First-principles data

MACE-MPA-0 (machine-learned potential) gives TaTiGe2Si2 (F222) a bulk modulus B of 170 GPa.
MS2 gives ZnWO4 (zinc tungstate) (F-43m) (in the unit cell of ZnTeO4) a calculated band-gap energy of 5.29 eV.